Formula, Symmetry, System, Functional, Remark, "E_site at d = 0.3 Å from the fault center (cation-face side, hexagonal layer) [eV]", Relative energy of the site in a hexagonally stacked layer 2.2 Å from the fault centre towards the anion-terminated face [eV], "Segregation energy E_seg (negative if favorable) in locally cubic stacking, 4.7 Å from the fault center on the anion-face side [eV]"
aluminum nitride, "F-43m, no. 216", "Ca_Al at the ISF on the (111) plane, net charge -1, measured from its energy in the bulk on whichever side of the polar fault is lower in energy", PBEsol on rescaled r2SCAN geometries (VASP), not checked against measurements; uncertain by about 0.02 eV from the potential step across the fault, 0.194, 0.059, -0.071